- LaPdAuAg (space group R3m): DFT-r2SCAN cell volume per atom 22 Å³ per atom
- tetragonal Zn2Cu4Ca (space group I4/mmm): N12 cell volume per atom 15 Å³ per atom
- orthorhombic CuPt3Mn (space group Cmcm): DFT-r2SCAN (remark: not the ground state) cell volume per atom 14 Å³ per atom
- LaFeGe2 (space group P21/m): SevenNet-0 (machine-learned potential) cell volume per atom 20 Å³ per atom
- tetragonal AlFe3 (space group I4/mmm): EAM (force field) cell volume per atom 13 Å³ per atom
- trigonal Ag3AuPt2 (space group P-3m1): PET-OMat-S (machine-learned potential) cell volume per atom 17 Å³ per atom
- tetragonal Bi2MgSrCs2 (space group P-4m2): DFT-r2SCAN cell volume per atom 44 Å³ per atom
- Cd2SiGePAs3 (space group P1): PET-MAD-S 1.6+D3(BJ) (machine-learned potential) cell volume per atom 23 Å³ per atom
- trigonal MoNbN (space group P3m1): DFT-r2SCAN cell volume per atom 13 Å³ per atom
- VIn3O6 (space group R3): MACE-MPA-0 (machine-learned potential) cell volume per atom 12 Å³ per atom
- triclinic ZnAs2F12 (space group P-1): r2SCAN+D3(BJ) cell volume per atom 12 Å³ per atom
- monoclinic HgAg2GeS3Se (space group Cm): PET-OMat-S (machine-learned potential) cell volume per atom 25 Å³ per atom
- orthorhombic RhY3 (space group Pnma): PET-OMAD-S (machine-learned potential) cell volume per atom 26 Å³ per atom
- monoclinic Zn9Mg2Ca (space group C2/m): DFT-r2SCAN cell volume per atom 16 Å³ per atom
- CdHg4S2Se3 (space group Imm2): Stillinger-Weber (force field) cell volume per atom 27 Å³ per atom
- monoclinic Cu6Pt2Mn (space group C2/m): SevenNet-0 (machine-learned potential) (remark: not the ground state) cell volume per atom 13 Å³ per atom